DFT results

ordered Mg0.5Zn0.5Pd [P4/mmm], Pd_Zn^0 defect, calculated in a cell of 32 atoms by r2SCAN-L → D(E) averaged from about 0.4 eV below to about 0.4 eV above EF 0.266 states/eV per atom
Ca2Pt3PdAl4 [P-4m2], neutral Ca-on-Al antisite (site 3 of 3), 30-atom cell by GGA-PBEsol → D(E) averaged from about 0.4 eV below to about 0.4 eV above EF 0.458 states/eV per atom
CuPtF6 [R-3] by WC → D(E) averaged from about 0.4 eV below to about 0.4 eV above EF 0.406 states/eV per atom, degree of spin polarisation around EF -77.13 %, largest single-site spin moment (m_max) 0.615 μ_B
SrNiGe2 [R-3m], Ge_Ni^0 defect, calculated in a cell of 32 atoms by GGA-PBEsol → D(E) averaged from about 0.4 eV below to about 0.4 eV above EF 0.329 states/eV per atom
FeCo3Si4 [R3] by GGA-PBEsol → D(E) averaged from about 0.4 eV below to about 0.4 eV above EF 0.613 states/eV per atom, degree of spin polarisation around EF -20.54 %, largest single-site spin moment (m_max) 0.371 μ_B
TiWCoPt [Pmmm], Ta_Ti defect, 1 out of 8 by DFT-LDA → D(E) averaged from about 0.4 eV below to about 0.4 eV above EF 0.887 states/eV per atom
TiCu2Al [P63/mmc], V_Cu^0 defect, calculated in a cell of 32 atoms by r2SCAN meta-GGA → D(E) averaged from about 0.4 eV below to about 0.4 eV above EF 0.475 states/eV per atom
MgTiCu4 [F-43m], V_Cu^0 defect, calculated in a cell of 24 atoms by v2-sregTM → D(E) averaged from about 0.4 eV below to about 0.4 eV above EF 0.702 states/eV per atom
Ca2Pt3InAl4 [P-4m2], V_Pt^0 defect (5-fold site), calculated in a cell of 30 atoms by r2SCAN meta-GGA → D(E) averaged from about 0.4 eV below to about 0.4 eV above EF 0.454 states/eV per atom
Fe4Ir2GaGe [P-4m2], Zn_Ga defect, 1 out of 4 by r2SCAN meta-GGA → D(E) averaged from about 0.4 eV below to about 0.4 eV above EF 0.548 states/eV per atom, degree of spin polarisation around EF -34.90 %, net spin magnetic moment per cell 45.08 μ_B, largest single-site spin moment (m_max) 3.043 μ_B
Zr2Pt2Te3Se5 [Pm] by vdW-DF-cx → D(E) averaged from about 0.4 eV below to about 0.4 eV above EF 0.214 states/eV per atom
PtAgCuAl9 [P4mm], C_i^0 defect, calculated in a cell of 48 atoms by r2SCAN meta-GGA → D(E) averaged from about 0.4 eV below to about 0.4 eV above EF 0.293 states/eV per atom
NiSiP2 [P3m1], Sn_Si defect, Sn doping level: 11.1% by HISS (remark: doubtful: this method may have relaxed the cell to another structure than the given one) → D(E) averaged from about 0.4 eV below to about 0.4 eV above EF 0.168 states/eV per atom
MAX-phase niobium gallium carbide, Cd_Ga defect, 1 out of 8 by HSE06 hybrid DFT → D(E) averaged from about 0.4 eV below to about 0.4 eV above EF 0.322 states/eV per atom
MgY6Ru5 [C2/m] by AM05 → D(E) averaged from about 0.4 eV below to about 0.4 eV above EF 0.687 states/eV per atom
La3Ta2N6 [I4/mmm] by GGA-PBEsol → D(E) averaged from about 0.4 eV below to about 0.4 eV above EF 0.205 states/eV per atom